Computed values

An O atom (of a hydroxyl; neighbours Ga at 1.85 Å (which has 4 O), In at 2.18 Å (5 O); H at 0.992 Å; 0.99 Å from the defect) at interstitial H (charge -1; as a hydroxyl; nearest metals Ga at 2.5 Å, In at 2.6 Å, Zn at 2.8 Å, In at 3.0 Å and In at 3.1 Å) in amorphous InGaZnO₄ with a low mass density of 5.24 g cm⁻³ was studied in HSE06 on r2SCAN geometries (remark: such values missed their lab check; a learned potential made the glass; metals trap two of the electrons, and in HSE06 such forms are almost never as stable as charge +1), where its ¹⁷O QCC (C_Q) equals 6.55 MHz and its electric field gradient asymmetry parameter equals 0.53.